Task: estimate the DFT-r2SCAN result for Lu3GaO6 [R3, #146] (remark: doubtful).
Answer: hole mass (harmonic mean over directions) 2.485 m_e

Q: What does DFT (LDA) give for ordered CdS0.75Se0.25 [Pm, #6]?
A: The hole mass (harmonic mean over directions) is 0.280 m_e.

Q: What does DFT-PBEsol give for ordered Sn0.5Si0.5C [R3m, #160]?
A: The hole mass (harmonic mean over directions) is 0.405 m_e, the shear modulus (Hill average) is 117.1 GPa, the Young's modulus (Hill average) is 285.4 GPa, the elastic constant C11 is 342.4 GPa and the elastic constant C12 is 88.97 GPa.

Task: estimate the WC result for an atomically thin sheet of PbSeO3 (ε_biax = +3% in plane).
Answer: hole mass (harmonic mean over directions) 2.619 m_e

Task: estimate the DFT-PBEsol result for Al3As2Sb [P3m1, #156] (+1.5% (10-10) biaxial strain).
Answer: hole mass (harmonic mean over directions) 0.213 m_e, energy relative to the unstrained cell 4.369 meV/atom and mean in-plane stress, positive in tension 1.852 GPa

Q: What does vdW-DF-cx give for Ga2AlBN4 [Cm] (at 4.5 GPa) (remark: doubtful)?
A: The hole mass (harmonic mean over directions) is 0.969 m_e.

Task: estimate the DFT-PBE result for GaInO3 [P63/mmc, #194] (lattice fixed to that of ScInO3).
Answer: hole mass (harmonic mean over directions) 1.646 m_e

Q: What does DFT-PBEsol give for InGaAlP3 [P3m1, #156]?
A: The hole mass (harmonic mean over directions) is 0.236 m_e, the shear modulus (Hill average) is 41.92 GPa, the Young's modulus (Hill average) is 106.7 GPa, the elastic constant C11 is 139.8 GPa and the elastic constant C12 is 49.00 GPa.

Q: What does DFT-r2SCAN give for tetragonal BaTiO3 (ε_[100] = -0.5%, uniaxial) (remark: doubtful)?
A: The hole mass (harmonic mean over directions) is 1.232 m_e.

Task: estimate the DFT-PBE result for BaSrTi2O6 [Pm] (+2.4% biaxial strain in the (001) plane) (remark: doubtful).
Answer: hole mass (harmonic mean over directions) 1.253 m_e

Task: estimate the PBE+D3(BJ) result for WMoSSe3 [Pmn21, #31].
Answer: hole mass (harmonic mean over directions) 0.826 m_e

Task: estimate the DFT-PBEsol result for Sn2GeSiO8 [P-4m2, #115] (remark: doubtful).
Answer: hole mass (harmonic mean over directions) 3.443 m_e

Task: estimate the DFT-PBE result for AlGa2P2As [I-4m2, #119].
Answer: hole mass (harmonic mean over directions) 0.195 m_e, shear modulus (Hill average) 46.14 GPa, Young's modulus (Hill average) 114.1 GPa, elastic constant C11 144.6 GPa and elastic constant C12 24.40 GPa

Q: What does DFT-PBEsol give for ordered W0.75Mo0.25O3 [I4mm, #107] (pressure: 6 GPa) (remark: doubtful)?
A: The hole mass (harmonic mean over directions) is 1.626 m_e.

Q: What does DFT-PBE give for In2AlN3 [P-3m1, #164] (ε_[11-20] = -2.4%, uniaxial)?
A: The hole mass (harmonic mean over directions) is 0.636 m_e.

Task: estimate the DFT-PBE result for HfTiN2O [Cm] (+1.12% shear strain between [100] and [010]).
Answer: hole mass (harmonic mean over directions) 0.831 m_e